Simulation summary

harmonic transition-state theory on rev-vdW-DF2 gives MoO₂Cl₂(ads) → MoO₂Cl(ads) + Cl(ads) on Mo(110) at a Si precoverage of 10.7 nm⁻² (1.12 nm² surface supercell) (remark: this method missed its lab check on clean surfaces' barriers; may be too fast, as any rise to the separated fragments isn't counted) a log10 of the reactive sticking coefficient at 300 °C of 0.0.